Computed values

With r2SCAN+rVV10, we obtain for a neutral P atom on Si's site in clean Si(001)-2×1 whose outermost atomic layer is Sb (periodic surface cell, 2.36 nm²) an avg. P-host bond length (P in atomic layer 2) of 2.47 Å, a mean length of the P atom's bonds to the host (in the third atomic layer (between the dimer rows)) of 2.36 Å, a mean length of the P atom's bonds to the host (in the fourth atomic layer (between the dimer rows)) of 2.36 Å, a mean length of the P atom's bonds to the host (in the fourth atomic layer (under a dimer row)) of 2.33 Å, a mean distance from phosphorus in the sixth atomic layer to its bonded host neighbours of 2.35 Å and a mean length of the P atom's bonds to the host (in the ninth atomic layer) of 2.35 Å.
With r2SCAN+rVV10, we obtain for a neutral P atom on C's site in 4H-SiC(000-1) surface covered with H atoms (slab area 0.98 nm² per cell) a mean length of the P atom's bonds to the host (in the top atomic layer) of 2.24 Å and a mean length of the P atom's bonds to the host (in the top atomic layer, without that site's H) of 2.20 Å.